gallium(III) antimonide-I, +2.25% shear deformation between [110] and [001] by PBE0 => calculated min. direct gap 1.272 eV [experiment: unstrained GaSb (zinc-blende, F-43m): band gap = 0.68 eV (direct)]
BaBe2P2 in I4/mmm by HSE06 => calculated min. direct gap 0.973 eV
MgSiO3 (magnesium metasilicate) in R32, rhombohedral, P = 6 GPa by GW (G₀W₀@r2SCAN) => calculated min. direct gap 8.878 eV [experiment: MgSiO3 (enstatite, Pbca) at ambient pressure: band gap = 8.8 eV (300 K, normal-incidence specular reflectance)]
Zn4SSe3 in P3m1, -1% biaxial strain in the (0001) plane by evGW@r2SCAN => calculated min. direct gap 3.092 eV